With r²SCAN+rVV10, we obtain for Al5C3N(0001) [P63/mmc]/La2O3(0001) [P-3m1] a work per unit area to separate the interface into two free surfaces of 0.94 J m-2, a shortest film–substrate distance of 1.89 Å and a dipole-induced potential shift at the interface of 0.59 eV. Calculations on ScIr2 on ZnO(0001) with DFT-r2SCAN yield an interface energy per unit area of -2.38 J m-2. Calculations on the LaPd3(111) [Pm-3m]/Si3N4(10-10) [P63/m] contact with r²SCAN+rVV10 with HSE06 band edges (remark: this method failed a lab check: a barrier's change between two metals on one substrate) yield an n-SBH of 3.56 eV and a p-SBH of 2.23 eV. Calculations on Ni3Fe on amorphous Al2O3 with DFT-r2SCAN (remark: a learned potential made the glass; this method failed a lab check: effective work function on HfO₂) yield an effective gate work function φ_m,eff of 4.557 eV. With DFT-r2SCAN, we obtain for a VSi2/GaN(000-1) stack an interface energy per unit area of 2.45 J m-2. With r²SCAN with HSE06 band edges, we obtain for a La/AlN(0001) stack (remark: this method failed its lab check) an n-SBH of 2.63 eV and a p-SBH of 2.98 eV. Calculations on the Pt(110)/1L-PtSe2 junction with r²SCAN+rVV10 with HSE06 band edges (remark: this method failed a lab check: a barrier's change between two contacts, against spectra) yield an n-SBH of 1.107 eV and a p-SBH of 0.634 eV. With r²SCAN+rVV10, we obtain for WN(10-10) [P-6m2]/TaN(11-20) [P-62m] a shortest film–substrate distance of 2.01 Å. With DFT-r2SCAN, we obtain for Zr3Cr on amorphous HfO2 (remark: a learned potential made the glass; this method failed a lab check: effective work function on HfO₂) an effective gate work function φ_m,eff of 3.460 eV. With r²SCAN with HSE06 band edges, we obtain for a crystalline Ag3Ni/a-ZrO2 stack, interfacial oxygen 4.5 nm⁻² (remark: a learned potential made the glass; doubtful) a p-SBH of 2.417 eV. Calculations on P213 CoSi(100) on P63mc CdS(11-20) with r²SCAN+rVV10 yield a shortest film–substrate distance of 2.23 Å and a dipole-induced potential shift at the interface of -0.25 eV. With r²SCAN+rVV10, we obtain for Sc2O3(100) [Ia-3]/SrO(100) [Fm-3m] a work per unit area to separate the interface into two free surfaces of 1.65 J m-2, a shortest film–substrate distance of 1.96 Å and a dipole-induced potential shift at the interface of 0.95 eV.